When MoCl5 adsorbed on a full inhibitor layer of dichlorodimethylsilane (bound by SiMe2Cl2 + H* → SiC2H6Cl* + HCl; 2.6 per nm²), less one molecule per cell, on amorphous Si3N4 with 4.3 NH2 and 4.3 NH per nm² (1.16 nm² cell) is calculated with HSE06-D3(BJ)//r2SCAN+rVV10 (remark: not checked against measurements; one patch of a glass that a learned potential made; the slab has a lower form), the molecular E_ads, negative for exothermic adsorption is -1.39 eV.
We ran optB88-vdW//r2SCAN+rVV10 on (1,3-cyclohexadiene)(p-cymene)ruthenium adsorbed on a full inhibitor layer of bis(dimethylamino)dimethylsilane (bound by SiMe2(NMe2)2 + H* → SiC4H12N* + C2H7N; 2.1 per nm²) on amorphous SiO2 with 4.1 OH per nm² (1.45 nm² cell) (remark: not checked against measurements; one patch of a glass that a learned potential made; the slab has a lower form) and found that its molecular E_ads, negative for exothermic adsorption is -1.17 eV.
When 1-hexene adsorbed on clean Ru(0001) surface (slab cell with a surface area of 1.01 nm²) is calculated with r2SCAN+rVV10, the molecular E_ads, negative for exothermic adsorption is -2.16 eV.
When MoCl5 adsorbed on a full inhibitor layer of p-toluidine (bound by toluidine → C7H8N* + ½ H2; 2.0 per nm²), less one molecule per cell, on clean W(110) surface (slab cell with a surface area of 1.48 nm²) is calculated with optB88-vdW//r2SCAN+rVV10 (remark: not checked against measurements), the molecular E_ads, negative for exothermic adsorption is -7.03 eV.